Computed values

When tetrakis(dimethylamido)hafnium adsorbed on a full inhibitor layer of aniline (bound by aniline → C6H6N* + ½ H2; 2.0 per nm²) on bare Co(0001) (1.47 nm² cell) is calculated with r²SCAN+rVV10 (remark: not checked against measurements; the inhibitors move aside, over an unknown barrier), the molecular adsorption energy (negative if bound) is -0.87 eV.

When a w-Al0.67Sc0.33N(0001) capacitor (Al(111) electrodes, shorted, V = 0) (8 cation planes thick, ordered alloy with zigzag chains of the rarer cation, fcc Al strained to fit the film, abrupt single-domain model, with 1/3 H added for each outermost cation at its top interface, polarized away from the top interface, at the interface that the polarization points away from) is calculated with r²SCAN+rVV10 (remark: not checked against measurements; an electrode reconstructed), the film–electrode spacing, measured from the outermost cations to the first electrode plane is 2.60 Å, the rumpling of the electrode's first atomic plane is 1.02 Å, the areal Bader charge density of the nearer half of the electrode is 9.35 e/nm², the average net Bader charge of the outermost H in the film is -1.03 e, the average net Bader charge of the outermost N in the film is -2.28 e and the Δz_max of the film's H beyond its outermost cations is 2.54 Å.

When a Ga atom (bonded to 4 O; 3.63 Å from the defect) at an O vacancy holding two H (charge 0; as two H on metals; the missing O was bonded to 3 In and 1 Zn; nearest metals In at 2.0 Å, In at 2.2 Å, In at 2.3 Å, Zn at 3.1 Å and Ga at 3.6 Å) in amorphous In-Ga-Zn oxide (In:Ga:Zn = 2:1:1) is calculated with LAK on r²SCAN geometries (remark: such values missed their lab check; a learned potential made the glass), the ⁷¹Ga quadrupole coupling constant (C_Q) is 18.4 MHz.

We ran HSE06 on r²SCAN geometries on GaAs (F-43m) (tensile loading in the [211] direction, uniaxial stress state) (remark: the same calculation in r2SCAN missed its lab check; a rough estimate, from a coarse k-mesh) and found that its tensile σ_ideal (estimated at r2SCAN ε_peak) is 13.9 GPa.

When gaseous InMe(AsH3) (name: (arsine)(methyl)indium) is calculated with ωB97M-V//ωB97X-D3(BJ) (remark: not checked against measurements), the IE_v is 7.21 eV, the adiabatic ionisation energy is 6.93 eV and the EA_vert is 0.04 eV.

When a single gas-phase pair of neutral Y and Ta atoms (lowest-lying state found, central collision (b = 0), energy in the centre-of-mass frame) is calculated with scalar-relativistic PBE0 (remark: not checked against measurements), the internuclear separation at closest approach for E = 300 eV is 0.936 Å, the internuclear separation at closest approach for E = 1000 eV is 0.695 Å and the internuclear separation at closest approach for E = 3000 eV is 0.514 Å.

We ran r²SCAN+rVV10 on a short-circuited CoSi2(111)/HfO2(111)/CoSi2(111) capacitor with a ferroelectric Pca2_1 film and Si-terminated electrodes (6 cation layers thick, fluorite-type CoSi2 strained to match the film, abrupt interfaces, single domain, polarization relative to cubic fluorite) (remark: not checked against measurements) and found that its lowest eigenvalue of the in-plane strain tensor of the electrode matched to the film (tension positive) is -5.3 % and its higher principal epitaxial strain of the electrode on the film (tensile positive) is -2.8 %.

When tetragonal (P42/nmc) Hf0.5Zr0.5O2 with Al on 6.25% of the cation sites, compensating vacancies on 1.56% of the O sites and uncompensated vacancies on 1.56% of the O sites (stress-free, one quasi-random Hf15Zr15Al2O62 cell) is calculated with hybrid DFT (HSE06) (remark: not checked against measurements; the tetragonal cell is distorted, and is tetragonal only on average), the calculated band-gap energy (counting any defect levels) is 2.26 eV.

When polar orthorhombic (Pca21) Hf0.5Zr0.5O2 with Y on 6.25% of the cation sites and compensating vacancies on 1.56% of the O sites ((001) film at -3% biaxial strain, one quasi-random Hf15Zr15Y2O63 cell, single domain, axis 1 the long one and 3 along the polarization as counted from fluorite) is calculated with r²SCAN+rVV10 (remark: not checked against measurements; functionals disagree widely), the piezoelectric modulus d33,f of a laterally clamped film along the surface normal is -1.55 pm/V.

When dimethylbis(methylcyclopentadienyl)hafnium adsorbed on a full inhibitor layer of (dimethylamino)trimethylsilane (bound by SiMe3(NMe2) + H* → SiC3H9* + C2H7N; 2.5 per nm²) on amorphous HfO2 with 6.7 OH per nm² (1.19 nm² cell) is calculated with ωB97M-V//r²SCAN+rVV10 (remark: not checked against measurements; one patch of a glass that a learned potential made), the molecular adsorption energy (negative if bound) is -0.89 eV.

We ran PBE0-D3(BJ)//ωB97X-D3(BJ) on the gas-phase dissociative ionization e⁻ + Mo(acac)2 → Mo(acac) + acac⁺ (rearranged) + 2 e⁻ (acac: acetylacetonato) (remark: not checked against measurements; a ground state's spin is unsure) and found that its thermochemical threshold at 0 K is 13.83 eV.

We ran ωB97M-V//ωB97X-D3(BJ) on the gas-phase dissociative ionization e⁻ + NiCl2(SMe2) → NiCl2 + Me2S⁺ + 2 e⁻ (remark: not checked against measurements) and found that its thermochemical threshold at 0 K is 9.66 eV.

When the reaction SnCl4(g) + H* → SnCl3* + HCl(g) (exchange with a surface group; the two bonds swap partners) at a surface Si atom on H/Si(111) (calculated in a cell of 1.15 square nanometers) is calculated with r²SCAN+rVV10 (remark: its k-points omit Γ, so the gap may be too wide), the energy of the slab's highest occupied state with respect to vacuum prior to reaction is -5.00 eV and the E_LUMO − E_vac of the slab before reaction is -3.74 eV.

We ran r²SCAN+rVV10 on the reaction Hf(NO3)4 → HfN4O12* (with its ring open) at a full inhibitor layer of acetic acid (bound by AcOH → C2H3O2* + ½ H2; 7.6 per nm²) on clean Ru(0001) (cell footprint 1.57 nm²) (remark: an inhibitor lifts off the surface, over an unknown barrier; includes a rearrangement of the surface; the inhibitors move aside, over an unknown barrier) and found that its net Bader charge of the reacting O atom at the TS is -0.60 e and its net Bader charge of the reacting N atom at the TS is 0.44 e.

When the aqueous cleavage of the Si-O bond of Si(OH)3-OSi(OH)3 (a cluster model of SiO2) by HF with H3PO4 (3 further explicit waters, etchant at 1 mol/L, its parts already together, associative path) is calculated with r²SCAN-D4/SMD//B3LYP-D4 (remark: this method missed its lab check; in ωB97M-V/SMD it lies below a neighboring minimum, so is no barrier from that side), the ΔG(separated reactants → TS2) at 25 °C (H transfer) is 20.8 kJ/mol.

When the reaction N-AlCl2* + N2H4 → N-AlCl(NHNH2)* + HCl (co-reactant's ligand exchange; following N-H* + AlCl3 → N-AlCl2* + HCl; the grafted Al is bonded to one N and two NH2 of the surface) on AlN(10-10) fully covered by NH2 on the top Al sites and H on the top N sites, one per site (cell cross-section 0.93 nm² parallel to the surface) is calculated with rev-vdW-DF2//r²SCAN+rVV10 (remark: not checked against measurements), the energy of adsorption before reaction, with negative values for bound states is -0.62 eV, the reaction energy ΔE, separated reactants → separated products is 1.24 eV, the reaction energy ΔE, separated reactants → separated products, at the most favorable site found is 0.86 eV, the reaction energy ΔE, separated reactants → adsorbed products (before desorption) is 0.07 eV and the energy of desorption of the gaseous product is 1.16 eV.

When substitutional iridium on the indium site in InP (overall spin moment 2 μB when the defect charge is 0, 3 μB when it is -1) is calculated with DFT (r2SCAN) (remark: the spin is unsure; this method missed its lab check), the acceptor ionization energy (0/−) is 0.86 eV and the (0/−) thermodynamic transition level below the conduction band edge is 0.17 eV.

We ran ωB97X-D3(BJ) on gaseous ZrO(OH)2⁻ (doublet, anion of: dihydroxooxozirconium) and found that its zero-point energy is 0.748 eV, its min. harmonic vib. freq. is 139 cm⁻¹ and its largest harmonic wavenumber is 3950 cm⁻¹.

We ran RPBE on r²SCAN geometries on Pd on W's site at the stacking fault on (110) in WSi2 (I4/mmm) (with a shift of 1/4[1-11]) (remark: not checked against measurements) and found that its segregation energy at the site closest to the fault plane (negative = bound) is 0.434 eV and its minimum segregation energy among sites near the fault, negative if attractive is -0.254 eV.

When surface decomposition of MoOCl4* to MoCl4* + O* on the Si termination of Mo5Si3(110) is calculated with RPBE//rev-vdW-DF2 (remark: it probably has a faster way to split; further bonds break past the saddle), the activation barrier relative to the adsorbed reactant is 0.31 eV and the transition-state energy referenced to the vapor-phase reactant is -1.22 eV.

We ran HSE06-D3(BJ) on r²SCAN+rVV10 geometries on one Kr atom on free-standing monolayer h-BN with a ten-atom hole (two fused rings) whose 8 rim atoms each carry one H (the relaxed defect's two sides differ, and one is called the upper) (remark: r2SCAN+rVV10 missed its lab check on the few such cases measured) and found that its adsorption energy (in its physisorption well on the upper side, negative if bound) is -0.123 eV and its adsorption energy (in its physisorption well on the way out below, negative if bound) is -0.108 eV.

When the reaction Ru(tmm)(CO)3 → Ru(tmm)(CO)2* + CO* (Ru(tmm)(CO)3 = tricarbonyl(trimethylenemethane)ruthenium) at a full inhibitor layer of acetic acid (bound by AcOH → C2H3O2* + H*; 3.2 per nm²), less one molecule per cell, on bare TiSi2(001) in the C54 phase (cell footprint 1.57 nm²) is calculated with r²SCAN+rVV10 (remark: not checked against measurements; a spectator ligand has slipped on or left its metal; from a constrained structure, not a true saddle; the slab has a lower form), the ΔE‡ relative to the separated reactants is -0.11 eV, the ETS − EIS, with the adsorbed state as initial state (IS) is 0.62 eV and the ΔE‡ shift of the TS level by the inhibitor (inhibited − uninhibited, best site on each) is 2.28 eV.

When substitutional nickel on the iridium site in IrAl (Pm-3m) is calculated with RPBE (remark: it's magnetic in only some functionals), the μ_Ni of the defect atom (local, > 0 if aligned with the cell moment) is 0.00 μB.

We ran ωB97M-V//ωB97X-D3(BJ) on gaseous TeOBr (name: bromooxotellurium) (remark: a ground state's spin is unsure) and found that its Te(5p) character of the attached electron's orbital at the anion's equilibrium geometry is 56 %, its O(2p) character of the attached electron's orbital at the anion's equilibrium geometry is 38 % and its excess-electron orbital RMS radius (optimised anion) is 1.8 Å.